Calculated properties

DFT-r2SCAN predicts that cubic copper monobromide (space group Fm-3m) has a bulk modulus B of 59 GPa. In experiments on CuBr (zincblende, F-43m), the bulk modulus is 39 GPa.

DFT-PBE predicts that BN (space group F-43m) has a bulk modulus B of 373 GPa. Measurements on it find a bulk modulus of 401 GPa (cubic, polycrystal, 298 K).

DFT-PBEsol gives hexagonal Ta₃C₂Si (space group P6₃/mmc) a bulk modulus B of 263 GPa.

DFT-PBEsol predicts that cubic zirconium(III) nitride (space group Fm-3m) (at the lattice parameters of TiN) has a bulk modulus B of 673 GPa. Experimentally, unstrained ZrN (cubic rocksalt, Fm-3m) has a bulk modulus of 249 GPa.

MACE-MPA-0 (machine-learned potential) gives CdZnSc4O8 (space group F-43m) a bulk modulus B of 144 GPa.

DFT-PBEsol gives cubic ZrPtSi (space group F-43m) (at the lattice parameters of TiPtSi) a bulk modulus B of 265 GPa.

SevenNet-0 (machine-learned potential) gives purple plague (AuAl2) (space group Fm-3m) a bulk modulus B of 107 GPa.

DFT-PBE predicts that orthorhombic ordered W₀.₅Mo₀.₅O₂ (space group Cmmm) has a bulk modulus B of 274 GPa.

PET-OMat-S (machine-learned potential) predicts that monoclinic Co₂PdNiGe₄ (space group Pm) has a bulk modulus B of 139 GPa.

PET-MAD-S 1.6 (machine-learned potential) gives In2AlPAs2 (space group I-4m2) a bulk modulus B of 64 GPa.

r2SCAN+D4 predicts that Mg3Zn2CdSe6 (space group P31m) has a bulk modulus B of 56 GPa.

DFT (LDA) predicts that NaCl-type tin monoarsenide has a bulk modulus B of 76 GPa.

vdW-DF gives tetragonal LiMg (space group P4/mmm) a bulk modulus B of 23 GPa.

WC gives tetragonal HgMg₂SeTe₂ (space group I-4m2) (at the lattice parameters of HgCd₂SeTe₂) a bulk modulus B of 42 GPa.

MACE-MPA-0 (machine-learned potential) predicts that tetragonal PbSnNb₂O₆ (space group P4/mmm) has a bulk modulus B of 185 GPa.

DFT-PBE gives tetragonal RhCuAl₂ (space group P4/mmm) a bulk modulus B of 149 GPa.

DFT-PBE predicts that cubic YHg (space group Pm-3m) (at the lattice parameters of CaHg) has a bulk modulus B of 49 GPa.

EAM (force field) predicts that orthorhombic Fe₇Pt (space group Cmmm) has a bulk modulus B of 188 GPa.

AM05 gives ScAlN2 (space group R-3m) a bulk modulus B of 227 GPa.

SevenNet-l3i5 (machine-learned potential) predicts that trigonal Ti₃V₃C₄Si₂ (space group P3m1) has a bulk modulus B of 200 GPa.

MACE-MPA-0 (machine-learned potential) predicts that cubic Co₃Fe (space group Pm-3m) has a bulk modulus B of 146 GPa.

SevenNet-l3i5 (machine-learned potential) predicts that monoclinic PtCuAl₅ (space group Cm) has a bulk modulus B of 113 GPa.

DFT-r2SCAN predicts that In2PAs (space group P-4m2) has a bulk modulus B of 63 GPa.

PET-OMat-S (machine-learned potential) gives orthorhombic Pd₂FeCo (space group Pmm2) a bulk modulus B of 164 GPa.